Crystal, Case, Functional, Remark, "E_seg at the most stable site (reference: most stable site in bulk Cu, negative = bound) [eV]"
S solute at the Σ9 (114)[1-10] STGB in fcc Cu, solute coverage 0.92 atoms/nm², DFT (PBEsol), the same calculation in r2SCAN missed its lab check; a lower structure may exist, -0.49